Calculated properties

Compound	System	Functional	Remark	Absolute in-plane polar displacement of the cations with respect to the anions at mid-film [angstrom]	Unsigned cation–anion polar displacement along the film normal at mid-thickness [angstrom]
T-phase (P42/nmc) Hf0.5Zr0.5O2 (110) film with 6 layers of metal ions and vacuum on both sides	cations ordered in alternating Hf and Zr planes, 2 NH3 added to each face of the 26 Å² surface cell, Miller indices for a 3.6 × 3.6 × 5.2 Å cell	r2SCAN+rVV10	not checked against measurements; it may have no barrier to the lower form; only metastable	0.025	0.000
T-phase (P42/nmc) HfO2 (001) film with 6 layers of metal ions and vacuum on both sides	indexed with a = 3.6 Å, b = 3.6 Å, c = 5.2 Å, coverage of 2 HCl per 25 Å² on each surface	r2SCAN+rVV10	not checked against measurements	0.028	0.000
a free-standing (011) film of 3 cation layers cut from monoclinic (P21/c) ZrO2	bare	r2SCAN+rVV10	not checked against measurements	0.062	0.000
a free-standing (100) film of 6 cation layers cut from rutile (P42/mnm) TiO2	at -2% biaxial strain, bare	r2SCAN+rVV10	not checked against measurements	0.076	0.000